First-principles data

Within HSE06 on r2SCAN+rVV10 geometries, polar orthorhombic (Pca21) Hf₀.₅Zr₀.₅O₂ with Ba on 3.12% of the cation sites and compensating vacancies on 1.56% of the O sites ((001) film at +3% biaxial strain, one quasi-random Zr16Hf15BaO63 cell, lowest unconstrained path found for polarization reversal in 32 formula units) (remark: not checked against measurements) is found to have a barrier height for polarization switching of 45.5 meV per formula unit.
Within transition-state theory on rev-vdW-DF2//r2SCAN+rVV10, the reaction O-Ti(OiPr)3* + H2O → O-Ti(OH)(OiPr)2* + iPrOH (co-reactant's ligand exchange; following O-H* + Ti(OiPr)4 → O-Ti(OiPr)3* + iPrOH; the grafted Ti is bonded to two O of the surface) on hydroxylated m-HfO₂(1̄11) (2.3 terminal OH nm⁻², 2.3 bridging OH nm⁻²) (1.31 nm² cell) (remark: r2SCAN+rVV10 missed its lab check on barriers; the barrier may be largely the molecule's release from another site) is found to have a log10 r (r in s⁻¹ per free site), from the gas phase at 1 Torr and 300 °C of -1.4, a log10 r (r in s⁻¹ per free site), from the gas phase at 1 Torr and 400 °C of -0.9, a log₁₀ of the first-order rate constant for reaction from the adsorbed state, in s⁻¹, at 100 °C of -6.1, a log₁₀ of the first-order rate constant for reaction from the adsorbed state, in s⁻¹, at 200 °C of -2.1, a log₁₀ of the first-order rate constant for reaction from the adsorbed state, in s⁻¹, at 300 °C of 0.4 and a log₁₀ of the first-order rate constant for reaction from the adsorbed state, in s⁻¹, at 400 °C of 2.3.
Within PBEsol on HSE06 geometries, the vacancy-vacancy pair (Vac(O)–Vac(O)) in InGaZnO₄ (indium gallium zinc oxide) [P2/m] (Ga and Zn ordered in rows, charge +1, spin 1/2, on the O site with 3 In and 1 Zn at a mean 2.12 Å and the O site with 3 In and 1 Zn at a mean 2.12 Å, about C2h symmetry, nucleus: In with 5 O at 2.12 to 2.20 Å, with the most spin, mean of 2 alike) (remark: this charge is never the stable one) is found to have a C_Q(¹¹⁵In) of 160 MHz and a Voronoi spin population of the atom of 0.095 electrons.
Within harmonic transition-state theory on rev-vdW-DF2, the reaction CH3CH2I* → C2H5* + I* on Ru(0001) precovered with 5.9 CH3 per nm² (1.02 nm² cell) (remark: this method missed its lab check on clean surfaces' barriers; any barrier to entering the layer is left out) is found to have a common logarithm of the reaction probability per surface collision from the gas phase at 300 °C, layer blocking not included of 0.0.
an additional O atom in a-ZrB₂ (in one cell, at the highest saddle of the easiest endless path, with nearby atoms B 1.49, Zr 2.08, Zr 2.11, Zr 2.15 Å away, without zero-point energy) was studied in RPBE on rescaled r2SCAN geometries (remark: not checked against measurements; a most stable site has a host atom moved to another place, and a lower one may have been missed; for H in metallic glasses such barriers are mostly above the measured ones; a learned potential made the glass), where its diffusion activation energy E_D equals 2.63 eV.
A C atom (bonded to 1 O at 1.44 Å and 3 Si at 1.90 to 1.93 Å; 2.5 Å from the defect's centre; 0.1 Å into the 4H-SiC from the interface) at interstitial H (charge +1; 2.1 Å into the 4H-SiC from the interface) in a stack of SiO₂ on a 4H-SiC(11̄00) substrate was studied in HSE (remark: one small model of the interface), where its ground-state IAO charge of C equals -0.57 e.
The etch step (*Ge)(*GeH)2GeH + HF(g) + H2O(g) → (*GeH)2GeHF + *GeH + H2O(g) (HF breaking the Ge-Ge back bond, with H2O as the proton's relay) on Ge(110):H (1 H per top Ge) (1.36 nm² cell) was studied in HSE06-D3(BJ)//r2SCAN+rVV10 with a ωB97M-V cluster correction (remark: not checked against measurements), where its co-adsorption energy of the two reactant molecules (negative if bound) equals -0.62 eV, its reaction energy ΔE_r (free reactants → free products) equals 0.25 eV, its E(adsorbed products) − E(separated reactants) equals 0.18 eV and its E_des of the gaseous product equals 0.07 eV.
An O atom (bonded to 3 In at 2.07 to 2.08 Å) in amorphous In-Zn oxide (In:Zn = 2:1) (defect-free, quenched sample 5) was studied in LAK on r2SCAN geometries (remark: such values missed their lab check; a learned potential made the glass), where its ¹⁷O quadrupole coupling constant (C_Q) equals 3.28 MHz.